Calculated properties

Substitutional Bi on the Ta site at the 1/2⟨111⟩ screw dislocation in Ta in No. 229 (Burgers vector 1/2⟨111⟩, line along ⟨111⟩, one defect per 8.5 Å of line) was studied in PBEsol, where its distance from Bi to its nearest atom (at the core) equals 2.86 Å, its Löwdin charge of Bi (at the core) equals 0.01 e, its distance of its best site from the core's centre equals 3.0 Å and its excess Voronoi volume of its best site in the clean core equals 0.6 %.
Substitutional Bi (W site) at the 1/2⟨111⟩ dislocation of edge character in W in No. 229 (Burgers vector 1/2⟨111⟩, line along ⟨112⟩, glide plane (110), one defect per 7.7 Å of line) was studied in PBEsol, where its distance from Bi to its nearest atom (at the core) equals 2.79 Å, its Löwdin charge of Bi (at the core) equals -0.01 e, its distance of its best site from the core's centre equals 1.8 Å and its excess Voronoi volume of its best site in the clean core equals 16.7 %.